Within PBEsol, diffusion of interstitial Al in cubic calcium fluoride (path: the lowest for long-range travel, charge +1) (remark: a rival form or path lies close; not checked against measurements) is found to have a migration volume (positive if pressure raises the barrier) of 3.5 Å3, a strain derivative of the migration barrier for biaxial strain in the (001) plane (tensile positive), minimum over orientations of -42 meV/%, a highest slope of migration energy vs. tensile biaxial strain in the (001) plane among hop orientations of -20 meV/%, a minimum strain derivative of the migration barrier over orientations, uniaxial stress along [110] (tensile strain positive) of -87 meV/% and an upper limit over orientations of the slope of hopping barrier versus tensile strain, uniaxial loading along [110] of 66 meV/%.
Within PBEsol on HSE06 geometries, the C_Si-Hf_Si complex in beta-silicon nitride (charge -3, spin 1/2, about C1 symmetry, nucleus: Si with 4 N at 1.69 to 1.75 Å, 4.06 Å from the atom with the most spin) is found to have an atomic spin population (Voronoi partitioning) of 0.009 electrons.
Within RPBE//r²SCAN+rVV10, the reaction O-H* + GeF4 → O-GeF3* + HF (first ligand exchange) on hydroxylated m-HfO₂(1̄11) slab carrying 2.3 terminal OH and 2.3 bridging OH groups per square nanometre (1.31 nm² supercell) (remark: not checked against measurements) is found to have a reaction energy after byproduct desorption, relative to the separated reactants of -0.57 eV, an energy of the adsorbed products relative to the separated reactants, prior to desorption of -0.83 eV and a desorption energy of the gaseous byproduct of 0.26 eV.
Within r²SCAN+rVV10, individual V atom on free-standing graphene with a pore-6 defect (six atoms of one ring removed), its 6 edge atoms each decorated with a single F (activated state for permeation through the membrane) is found to have a sheet distortion energy (E_dist) of 2.46 eV.